Computed values

1. α-cristobalite O2Si(001) slab, 7.0 Å film: optB88-vdW electron affinity 4.23 eV; vs measured: O2Si (amorphous): electron affinity 0.9 eV (298 K)
2. SrAsH [P21/m], (110) surface, 15.8 Å film: r2SCAN+D3(BJ)+SOC electron affinity 2.67 eV
3. Ti2PdNiSi4 [Pm], Zr substituting for Ti (7-fold site), 1 in 8: PET-MAD-S 1.6 (machine-learned potential) substitution energy -0.34 eV
4. TiNbMoZn [P4mm], (110) surface, 9.2 Å film: BEEF-vdW (remark: doubtful: it includes the strain energy of another functional's geometry) surface energy 2.11 J/m²
5. Cl2F2Tc [Cmmm, orthorhombic], neutral Cl monovacancy, 30-atom cell, from the pure elements: r2SCAN+rVV10 formation energy 2.92 eV
6. Co2SiZn, (110)-oriented slab, about 11 Å thick (on the ordered crystal's own axes), with Ir for the outermost Co: hybrid DFT (HSE06) density of states within about 0.2 eV of the Fermi level 0.303 states/eV per atom
7. Sn8Ge3Si5 [Pm], As substituting for Si (site 3 of 5), 1 in 10: DFT (r2SCAN) lattice constant a 8.635 Å, lattice constant b 4.281 Å, lattice constant c 12.78 Å, mean distance from the doped site to its 4 nearest neighbours 2.599 Å, change in volume per atom 0.988 %
8. O4TiZr(100) slab [P-421m, tetragonal], 7.1 Å film: LDA+U electron affinity 4.76 eV
9. Ni7Si [Fm-3m, cubic]: DFT (r2SCAN) (remark: doubtful: the average over energy may be far from the value at the Fermi level itself, and can even change the other way) spin polarisation near the Fermi level -57.81 %
10. AlB2La3Pt9 [P-3m1, trigonal], substitutional Sr impurity at the La site (6-fold site), 1 in 6: hybrid DFT (HSE06) substitution energy 0.95 eV
11. CdPPt5 [P4/mmm, tetragonal], substitutional Al impurity at the Cd site, 1 in 4: DFT (r2SCAN) lattice constant a 3.924 Å, lattice constant c 7.054 Å, mean distance from the doped site to its 12 nearest neighbours 2.789 Å, change in volume per atom -1.202 %
12. La2TiIr3Si4 [P-4m2], neutral H interstitial, 30-atom cell, from the pure elements: SOGGA (remark: doubtful: it includes the strain energy of another functional's geometry) formation energy -0.22 eV
13. Pu [Fddd], (010) surface, 9.7 Å film: DFT (r2SCAN) density of states within about 0.2 eV of the Fermi level 2.526 states/eV per atom
14. LuO4W [P2/c, monoclinic], substitutional Nb impurity at the W site, 1 in 4: DFT (r2SCAN) density of states within about 0.4 eV of the Fermi level 0.372 states/eV per atom
15. Ge4VW(110) slab [P4/mmm, tetragonal], 6.9 Å film: hybrid DFT (HSE06) (remark: doubtful: it includes the strain energy of another functional's geometry) surface energy 1.64 J/m²
16. GeSi7 [Pmn21, orthorhombic], neutral Ge monovacancy, 32-atom cell: DFT (r2SCAN) mean outward shift of the defect site's first shell of neighbours -0.585 Å, largest shift of a host atom 2.111 Å
17. Hf4Nb2C3N3 [P2/m], neutral Hf vacancy (site 1 of 2), 24-atom cell, from the pure elements: DFT (r2SCAN) formation energy 4.91 eV
18. NiSbTe(001) slab [P213, cubic], 6.3 Å film: hybrid DFT (HSE06) calculated band gap 0.00 eV
19. Bi4Cs3H4Rb [P1, triclinic]: DFT (r2SCAN) formation energy -0.25 eV per atom
20. CuI2O6 [P21/m, monoclinic], neutral Cu monovacancy, 36-atom cell: rVV10 net spin moment of the cell 1 μB, largest spin moment on one atom 0.669 μB
21. AgBGeO4(100) slab [I-4, tetragonal], 4.9 Å film: DFT (PBEsol) electron affinity 3.55 eV
22. AsNi2PPdRh [P4mm, tetragonal]: r2SCAN-L volume 13.2 Å³ per atom
23. GaLaOS2 [Pbcm, orthorhombic], substitutional P impurity at the O site, 1 in 8: r2SCAN+D3(BJ) net spin moment of the cell 1 μB, largest spin moment on one atom 0.329 μB
24. F6IrNa2 [P-31m, trigonal], neutral F monovacancy, 27-atom cell, from the pure elements: r2SCAN+D3(BJ)-ATM formation energy 4.37 eV
25. PtTa(001) slab [Pmma, orthorhombic], 19.9 Å film: DFT (r2SCAN) density of states within about 0.2 eV of the Fermi level 0.805 states/eV per atom
26. Ag2CuMg4 [R-3m, rhombohedral], neutral Mg monovacancy (13-fold site), 28-atom cell, from the pure elements: DFT (PBEsol) formation energy 1.13 eV
27. AsBi3Ir4S4 [R3, rhombohedral]: PET-OMAD-S (machine-learned potential) transverse speed of sound in a polycrystal 2.665 km/s, elastic Debye temperature 333.6 K
28. Ga5Hf2(100) slab [P4/mbm, tetragonal], 4.7 Å film: DFT (PBEsol) density of states within about 0.2 eV of the Fermi level 0.920 states/eV per atom
29. Li2AlGaTeSe3 [P1]: MS1 (remark: doubtful: it includes the strain energy of another functional's geometry) energy of mixing from Li2AlGaTe4 and Li2AlGaSe4 in the Pc structure 10.64 meV/atom
30. Ag4Al3GaTe8 [P1, triclinic]: hybrid DFT (HSE06) calculated band gap 1.68 eV
31. Al3GaP4 [Amm2, orthorhombic]: DFT (r2SCAN) lattice constant a 3.867 Å, lattice constant b 7.733 Å, lattice constant c 10.93 Å
32. Al3Ga9Mn4 [P2/m, monoclinic]: DFT (r2SCAN) magnetic moment 0.25 μB per atom